formula & symmetry & system & theory & result \\
\hline
NbRhPtPd & I-4m2 & in the NbRhPtCu lattice & r2SCAN meta-GGA & DOS near EF (about ±0.2 eV) 0.599 states/eV per atom; average band velocity magnitude at EF 3.995 10⁵ m/s; intraband plasma frequency ωp (isotropic average) 4.716 eV; basal-plane Drude plasma energy ħω_p 4.482 eV; ħω_p,c 5.152 eV; ⟨ρλ⟩ (orientational average) 11.26 10⁻¹⁶ Ω m² \\
TaGe & P2_13 & - & LAK & DOS near EF (about ±0.2 eV) 0.276 states/eV per atom \\
MgRh2NiC & P4/mmm & - & DFT-LDA & DOS near EF (about ±0.2 eV) 0.244 states/eV per atom \\
V2GeSi3 & Amm2 & - & HISS & DOS near EF (about ±0.2 eV) 0.317 states/eV per atom \\